Mo3Al8 [C2/m, No. 12], atomic site-swapping disorder, long-range order parameter 0.75, where 1 is ordered and 0 random | DFT (PBEsol) (remark: a cell changed shape, which a film might not allow) | typical nearest-neighbour Mo–Mo separation: 3.00 Å | typical nearest-neighbor distance from Mo to Al: 2.60 Å | typical nearest-neighbour Al–Al separation: 2.66 Å
MoAl5 [R-3c, No. 167], vacancies created by randomly removing Mo atoms, 6.2 per 100 lattice sites, or 38% of the Mo sites | DFT (PBEsol) | typical nearest-neighbour Mo–Mo separation: 4.87 Å | typical nearest-neighbor distance from Mo to Al: 2.70 Å | typical nearest-neighbour Al–Al separation: 2.71 Å